Calculations on a neutral K vacancy in KYPt2P2 in Pmm2 (24-atom cell) with PBE yield a mean outward relaxation of the nearest neighbours around the defect of -0.105 Å and a largest displacement magnitude among host-lattice atoms of 0.212 Å. Calculations on a neutral Zr vacancy (V(Zr)) in monoclinic ZrO2 in P21/c, #14 (24-atom host supercell) with PBE yield a mean outward relaxation of the nearest neighbours around the defect of 0.185 Å and a largest displacement magnitude among host-lattice atoms of 0.360 Å.